DFT results

| Compound | Symmetry | Case | Functional | Remark | ΔE relative to the I212121 configuration [meV/atom] |
|---|---|---|---|---|---|
| MgSiAsP | Cc | 67% unlike-species pairs, P1 ordering | PBEsol | - | -2.741 |
| CdGePSb | Pc | 50% unlike-species pairs, P1 ordering | HSE06 | doubtful: it includes the strain energy of another functional's geometry | 11.71 |
| KAlSeTe | P2221 | - | LDA | doubtful: it includes the strain energy of another functional's geometry | -5.264 |
| CuAlSSe | P1 | P1 order with 58% unlike pairs | SevenNet-l3i5+D3(BJ) (machine-learned potential) | - | -1.023 |